Calculated properties

crystal  space group  system  functional  remark  calculated band-gap energy [eV]  lab value
Rb2SrBr4  Cmce  -  DD-r2SCANH with spin-orbit coupling  -  7.18  -
beta-CsBiS2  P21/c  -  DFT-HSE06  -  2.36  band gap 1.43 eV (β, CsSbS2 type)
NaNdTiO4  P-421m  -  TASK  4f levels left out  3.45  -
Rb2HfF6  P-3m1  -  DD-r2SCANH with spin-orbit coupling  -  13.14  -
Hf5Co2Sb2  Cmcm  no spin  DFT-r2SCAN  -  0.00  -
CdIn4P4S  R3m  -  DFT-HSE06  -  1.24  -
KBaBiO4  I4mm  -  DFT-HSE06  -  2.49  -
GeSeS  P21/c  -  r2SCAN+rVV10  -  2.12  -
Bi3SbTe6  P21/m  -  r2SCAN+rVV10  -  0.74  -
RhTaO4  I41md  -  DFT-HSE06  -  2.74  -
GdBrF2  R-3m  -  DFT-HSE06  -  6.10  -
Ga6S7  P21/m  -  DFT-HSE06  -  0.63  -
Cu3TeS3Cl  R3m  -  DFT-HSE06  -  1.87  -
BaMn8O16  P2/c  -  r2SCAN+U  -  0.54  -
MgCd7Ga8P8S8  P1  -  r2SCANh  -  2.35  -
AgAl3P2Te2  P-4m2  -  QSGW  -  1.94  -